Computed values

We ran r2SCAN+rVV10 on BaSrAuAs (F-43m) (at 300 K) and found that its phonon frequency below which 50% of the heat is carried for a grain size of 100 nm is 69 1/cm and its phonon frequency below which 90% of the heat is carried for a grain size of 100 nm is 119 1/cm.

When platinum disulfide (PtS$_{2}$) (#166) is calculated with r2SCAN and r2SCAN+rVV10, the clamped-ion dielectric permittivity ε(∞) is 12.8, the phonon contribution to the static permittivity is 1.05, the refractive index n is 3.58, the birefringence magnitude is 1.179, the reflectance R (hν < E$_{g}$) is 0.318 and the electronic polarizability α$_{e}$ is 11.0 Å³ per formula unit.

When Mg$_{3}$WO$_{6}$ (#148) (at 300 K) is calculated with DFT-r2SCAN, the phonon frequency at which cumulative κ$_{lat}$ reaches 50% of the total is 61 1/cm and the phonon frequency at which cumulative κ$_{lat}$ reaches 90% of the total is 251 1/cm.

We ran DFT-r2SCAN on Sr₂NbWN₅ (Cmc2₁, no. 36) (T/K = 300) and found that its phonon frequency below which 50% of the heat is carried for a grain size of 100 nm is 81 1/cm and its phonon frequency below which 90% of the heat is carried for a grain size of 100 nm is 190 1/cm.

When Pr$_{3}$WO$_{6}$(BO$_{3}$) (#173) is calculated with DFT-r2SCAN, the n$_{o}$ is 2.031 and the refractive index n$_{c}$ (E ∥ c) is 2.048.

When InTi4N2S (P-6m2) is calculated with DFT-r2SCAN, the phonon energy at 50% accumulation of the 77 K electrical resistivity is 25 meV.

We ran DFT-r2SCAN on CaSn(SO$_{4}$)$_{3}$ (#161) and found that its static ε$_{r}$ is 6.0.

We ran DFT-r2SCAN on BiB$_{2}$O$_{4}$F (#145) and found that its single-crystal elastic constant C11 is 169 GPa, its single-crystal elastic constant C12 is 32.8 GPa, its single-crystal elastic constant C13 is 65.6 GPa, its single-crystal elastic constant C33 is 218 GPa, its single-crystal elastic constant C44 is 56.1 GPa and its single-crystal elastic constant C14 is -4.4 GPa.

When rhombohedral silver tantalate (#161) is calculated with DFT-r2SCAN (remark: signs depend on the cell's orientation), the piezoelectric charge coefficient d15 is 66.9 pC/N, the piezoelectric charge coefficient d22 is 20.2 pC/N, the piezoelectric charge coefficient d31 is 10.1 pC/N and the piezoelectric charge coefficient d33 is 17.8 pC/N.

When BaSrS$_{2}$ (#166) is calculated with r2SCAN+rVV10 and r2SCAN, the wavenumber of the most intense infrared band is 171 1/cm, the maximum IR mode intensity is 950 km/mol, the total integrated IR intensity is 1441 km/mol and the wavenumber of the highest-lying longitudinal polar phonon is 275 1/cm.

When holes in K5AuP2 (P63/mmc) is calculated with r2SCAN with spin–orbit coupling (remark: The undoped crystal's own electrons and holes change the coefficient by 10 μV/K or more up to 10¹⁸ per cm³ at 600 K and up to 10¹⁹ at 900 K, and the second set's often at heavier doping and lower temperature too. Those values, of which some even have their sign reversed, hang on the gap, and on giving electrons and holes the same relaxation time. r2SCAN usually makes a gap too narrow. HSE06 gives these bands a gap of 1.23 eV), the thermoelectric power (TEP) at 600 K with doping of 1e+18 per cubic centimetre is 763 uV/K, the thermoelectric power (TEP) at 600 K with doping of 1e+19 per cubic centimetre is 587 uV/K, the thermoelectric power (TEP) at 600 K with doping of 1e+20 per cubic centimetre is 388 uV/K and the thermoelectric power (TEP) at 600 K with doping of 1e+21 per cubic centimetre is 185 uV/K.

When CB electrons in indium monosulfide (InS) (#187) is calculated with r2SCAN with spin–orbit coupling, the thermoelectric power (TEP) at 600 K with doping of 1e+18 per cubic centimetre is -369 uV/K, the thermoelectric power (TEP) at 600 K with doping of 1e+19 per cubic centimetre is -184 uV/K and the thermoelectric power (TEP) at 600 K with doping of 1e+20 per cubic centimetre is -63 uV/K.

We ran r2SCAN+rVV10 and r2SCAN on MgHgSe$_{2}$ (#8) and found that its single-crystal elastic constant C11 is 79.7 GPa, its single-crystal elastic constant C12 is 35.9 GPa, its single-crystal elastic constant C13 is 39.0 GPa, its single-crystal elastic constant C22 is 77.4 GPa, its single-crystal elastic constant C23 is 44.0 GPa and its single-crystal elastic constant C33 is 68.3 GPa.

When B1 scandium monosulfide is calculated with DFT-r2SCAN, the critical temperature T$_{c}$ (Coulomb pseudopotential μ* = 0.10) is 10 K and the critical temperature T$_{c}$ (Coulomb pseudopotential μ* = 0.16) is 6.7 K.

When MgZnV$_{4}$O$_{10}$ (#38) (at 300 K) is calculated with r2SCAN+U, the lattice thermal conductivity along the a axis within a single 100 nm grain is 2.7 W m-1 K-1, the b-axis lattice thermal conductivity of a single 100 nm grain is 4.2 W m-1 K-1 and the grain-interior phonon thermal conductivity parallel to c at 100 nm grain size is 2.3 W m-1 K-1.

When SrZnO2 (R-3m) (at 600 K) is calculated with DFT-r2SCAN, the phononic part of the thermal conductivity for heat flow along the crystallographic a axis is 4.2 W m-1 K-1, the lattice contribution to the b-axis thermal conductivity is 4.2 W m-1 K-1 and the LTC along the c-axis is 6.6 W m-1 K-1.